Simulation summary

compound, system, method, remark, "log10 reaction rate (s⁻¹ per free site, from gas, 1 Torr, 25 °C)", "log10 reaction rate (s⁻¹ per free site, from gas, 1 Torr, 250 °C)", "log10 reaction rate (s⁻¹ per free site, from gas, 1 Torr, 600 °C)", log10 of the rate constant in s⁻¹ for reaction from the adsorbed state at 25 °C, log10 of the rate constant in s⁻¹ for reaction from the adsorbed state at 250 °C
α-cristobalite SiO2(101) with 4.9 F per nm², "etch step (*O)3SiF + HCl(g) → (*O)2SiClF + *OH (HCl breaking the Si-O back bond), 1.63 nm² cell", transition-state theory on HSE06-D3(BJ)//r²SCAN+rVV10 with a CCSD(T) cluster correction, r2SCAN+rVV10 missed its lab check on barriers, -24.1, -12.8, -6.7, -18.6, -6.2